Simulation summary

| formula | symmetry | system | functional | electronic density of states at the Fermi energy, N(EF) [states/(eV atom)] |
|---|---|---|---|---|
| tungsten nitride W2N | I4_1/amd | randomly placed Al atoms on W sites, concentration 18% on the tungsten sublattice, 12.0 per 100 sites overall | DFT-PBEsol | 0.41 |